First-principles data

According to transition-state theory on HSE06-D3(BJ)//r²SCAN+rVV10, the reaction O-H* + AlEt3 → O-AlEt2* + C2H6 (AlEt3 = triethylaluminium) on methylated amorphous SiO2 (a model of SiOCH), with 2.8 Si-CH3 and 1.4 OH per nm² (1.45 nm² cell, gas at 10 Pa) (remark: r2SCAN+rVV10 missed its lab check on sticking probabilities; one patch of a glass that a learned potential made; the slab may have a lower form) has an Arrhenius activation energy of the surface reaction starting from the adsorbed state at 250 °C of 0.25 eV, a log10 k_fwd (k_fwd in s⁻¹, adsorbed reactant) at 250 °C of 10.8, a log10(k_−1/s⁻¹) for the reverse step at 250 °C of -4.1 and a lg of the reactive collision probability at the surface at 250 °C of 0.0. At the transition-state theory on ωB97M-V//r²SCAN+rVV10 level, the reaction NH2* + CF3COOH → O2CCF3* + NH3 on non-crystalline Si3N4 with 4.3 surface NH2 and 4.3 surface NH per square nanometer (1.16 nm² cell, gas at 10 Pa) (remark: r2SCAN+rVV10 missed its lab check on sticking probabilities; its edge-sharing tetrahedra may be unusually reactive; one patch of a glass that a learned potential made; the slab has a lower form) shows an Arrhenius activation energy of the surface reaction starting from the adsorbed state at 250 °C of 0.57 eV, a log10 k_fwd (k_fwd in s⁻¹, adsorbed reactant) at 250 °C of 7.0, a log10(k_−1/s⁻¹) for the reverse step at 250 °C of 2.8 and a lg of the reactive collision probability at the surface at 250 °C of -2.2.